Computed values

Q: What does PBEsol give for Br1 K1 La1 N1 in R3m, no. 160?
A: The electron effective mass m* is 0.43 m₀.

Task: estimate the r²SCAN result for Pb3 S1 Te2 in I4/mmm, no. 139 (+1.6% biaxial strain in the (001) plane).
Answer: electron effective mass m* 0.21 m₀

Task: estimate the PBE result for Zr3GeO8 in Cmmm.
Answer: electron effective mass m* 0.70 m₀

Task: estimate the rVV10 result for Al1 Ga1 In2 O6 in P-6m2, no. 187.
Answer: electron effective mass m* 0.21 m₀

Task: estimate the PBE result for AgCu2Al3O6 in C2/m (-1.5% biaxial strain in the (001) plane).
Answer: electron effective mass m* 0.63 m₀

Task: estimate the r²SCAN result for La1 O4 Ta1 in P-4m2, no. 115 (on the lattice of YTaO4).
Answer: electron effective mass m* 0.77 m₀

Task: estimate the PBE+D3 result for Ge2 N4 Si1 in Cc, no. 9 (-1.5% biaxial strain in the (001) plane, other dimensions held).
Answer: electron effective mass m* 0.32 m₀

Task: estimate the PBEsol result for Al4 O8 Sn1 in C2/m, no. 12 (+0.75% biaxial strain in the (001) plane).
Answer: electron effective mass m* 0.40 m₀

Task: estimate the revPBE result for ZnAl2O4 spinel in Fd-3m, no. 227 (-1.5% biaxial strain in the (001) plane).
Answer: electron effective mass m* 0.35 m₀

Q: What does r²SCAN give for F6 Hg2 Sn1 in P-31m, no. 162?
A: The electron effective mass m* is 0.44 m₀.

Task: estimate the PBEsol result for zinc-blende CdS (at 2 GPa).
Answer: electron effective mass m* 0.11 m₀
Experimentally, CdS (phase not stated) at ambient pressure has an electron mass of 0.2 m_e (isotropic).

Task: estimate the LDA result for Al1 In1 O3 in R3c, no. 161 (+1.5% uniaxial strain along [1-100]).
Answer: electron effective mass m* 0.29 m₀

Task: estimate the r²SCAN result for Hg1 Pb1 S2 in I4/mcm, no. 140.
Answer: electron effective mass m* 0.37 m₀

Task: estimate the r2SCAN+D3(BJ)-ATM result for Al1 In2 N4 Sc1 in Fmmm, no. 69.
Answer: electron effective mass m* 0.18 m₀

Q: What does PBE+D3 give for K4Cl3Br in R-3m (+1% biaxial strain in the (0001) plane)?
A: The electron effective mass m* is 0.44 m₀.

Task: estimate the revPBE result for NaAgSe in P4/nmm (remark: doubtful: the gap is so narrow that the bands may be inverted).
Answer: electron effective mass m* 0.07 m₀

Q: What does PBE give for Ca3 H7 Re1 in P6_3/mmc, no. 194?
A: The electron effective mass m* is 0.92 m₀.

Task: estimate the vdW-DF-cx result for Ag1 H2 Na1 O2 in Pma2, no. 28 (-1.2% biaxial strain in the (010) plane).
Answer: electron effective mass m* 0.63 m₀

Task: estimate the GLLB-SC result for Ga2 In6 S3 Se5 in P3m1, no. 156 (+3% uniaxial strain along [1-100]).
Answer: electron effective mass m* 0.12 m₀

Task: estimate the MS2 result for Ga2CS in R3m (+2% uniaxial strain along [0001], other dimensions held).
Answer: electron effective mass m* 0.33 m₀

Task: estimate the GLLB-SC result for Sc4Ga3BN8 in Pm (at 3 GPa).
Answer: electron effective mass m* 0.35 m₀

Q: What does PBE give for S1 Se1 Te2 Zn4 in P3m1, no. 156?
A: The electron effective mass m* is 0.09 m₀.

Q: What does PBE+D3(BJ) give for InCu7O4 in C2/m (remark: doubtful: the gap is so narrow that the bands may be inverted)?
A: The electron effective mass m* is 0.14 m₀.

Q: What does r2SCAN+D3(BJ)-ATM give for BiNbC2 in P63mc (at 2 GPa)?
A: The electron effective mass m* is 0.41 m₀.